{"formula": "HF2⁻-induced Ge–O bond breaking in the oxidized-SiGe model compound GeF3-OSiH3 in water", "case": "explicit solvation by 3 further H2O, 1 mol dm⁻³ etchant, by an associative mechanism", "xc": "r2SCAN-D4/SMD//B3LYP-D4", "remark": "this method missed its lab check", "overall free-energy barrier ΔG‡ (25 °C, largest climb from the reactants or any earlier minimum) [kJ mol⁻¹]": 49.8, "log10(k_Eyring/s⁻¹) per bond at 25 °C with 1 mol/L etchant": 4.1}
{"formula": "aqueous cleavage of the Si-O bond of Si(OSiH3)(OH)2-OSiH3 (a cluster model of SiO2) by water (helped by NH4⁺)", "case": "explicit solvation by 3 further H2O, 1 mol dm⁻³ etchant, by an associative mechanism", "xc": "r2SCAN-D4/SMD//B3LYP-D4", "remark": "this method missed its lab check", "overall free-energy barrier ΔG‡ (25 °C, largest climb from the reactants or any earlier minimum) [kJ mol⁻¹]": 80.0, "log10(k_Eyring/s⁻¹) per bond at 25 °C with 1 mol/L etchant": -1.2}
{"formula": "aqueous cleavage of the Si-N bond of SiH-NH at a corner of the cage Si4(NH)6, whose other corners bear H (a cluster model of silicon nitride) by acid hydrolysis with H3O⁺", "case": "microsolvated by 3 extra waters, 1 mol/L etchant, associative route, not the most favorable path found", "xc": "LC-ωPBE-D3(BJ)/SMD//B3LYP-D4", "remark": "this method missed its lab check; rough, as a constrained structure stands in for a saddle; a structure keeps a stray imaginary mode; ωB97M-V's Si-N barriers are far below those from measured etch rates", "overall free-energy barrier ΔG‡ (25 °C, largest climb from the reactants or any earlier minimum) [kJ mol⁻¹]": 12.3}
{"formula": "aqueous cleavage of the Si-Si bond of SiH2(OH)-SiH2PH2 (a cluster model of phosphorus-doped silicon) by OH⁻", "case": "explicit solvation by 3 further H2O, 1 mol dm⁻³ etchant, by an associative mechanism", "xc": "ωB97M-V/C-PCM//B3LYP-D4", "remark": "this method missed its lab check", "overall free-energy barrier ΔG‡ (25 °C, largest climb from the reactants or any earlier minimum) [kJ mol⁻¹]": 45.7, "log10(k_Eyring/s⁻¹) per bond at 25 °C with 1 mol/L etchant": 4.8}
{"formula": "splitting of the germanium model compound GeH2(GeH3)-GeH3 at the Ge-Ge bond by the OH⁻ anion in water", "case": "microsolvated by 3 additional H2O, c(etchant) = 1 mol/L, direct path without an adduct", "xc": "PBE0-D3(BJ)/SMD//B3LYP-D4", "remark": "this method missed its lab check; ωB97M-V's barriers for Ge and SiGe are far above those from measured etch rates", "overall free-energy barrier ΔG‡ (25 °C, largest climb from the reactants or any earlier minimum) [kJ mol⁻¹]": 107.4, "log10(k_Eyring/s⁻¹) per bond at 25 °C with 1 mol/L etchant": -6.0}
{"formula": "aqueous cleavage of the Si-O bond of SiF2-O in the ring SiF2O(SiH2O)4 (a cluster model of SiO2) by OH⁻", "case": "explicit solvation by 3 further H2O, 1 mol dm⁻³ etchant, by an associative mechanism", "xc": "r2SCAN-D4/SMD//B3LYP-D4", "remark": "this method missed its lab check", "overall free-energy barrier ΔG‡ (25 °C, largest climb from the reactants or any earlier minimum) [kJ mol⁻¹]": 55.1, "log10(k_Eyring/s⁻¹) per bond at 25 °C with 1 mol/L etchant": 3.1}
{"formula": "the aqueous oxidation of the Ge-Si bond of Ge(SiH3)(OH)2-SiH3 (a cluster model of SiGe) by ClO⁻", "case": "3 further explicit waters, etchant at 1 mol/L, multistep oxidation", "xc": "LC-ωPBE-D3(BJ)/SMD//B3LYP-D4", "remark": "this method missed its lab check; ωB97M-V's barriers for Ge and SiGe are far above those from measured etch rates", "overall free-energy barrier ΔG‡ (25 °C, largest climb from the reactants or any earlier minimum) [kJ mol⁻¹]": 63.2, "log10(k_Eyring/s⁻¹) per bond at 25 °C with 1 mol/L etchant": 1.7}
{"formula": "H3O⁺-mediated hydrolysis of the P–O bond of PH(O)(OCH2CH3)-OCH2CH3 in water", "case": "explicit solvation by 3 further H2O, 1 mol dm⁻³ etchant, by an associative mechanism", "xc": "LC-ωPBE-D3(BJ)/SMD//B3LYP-D4", "remark": "this method missed its lab check; a lower path may exist; probably too high, as the hydronium must stay beside the bond", "overall free-energy barrier ΔG‡ (25 °C, largest climb from the reactants or any earlier minimum) [kJ mol⁻¹]": 125.6, "log10(k_Eyring/s⁻¹) per bond at 25 °C with 1 mol/L etchant": -9.2}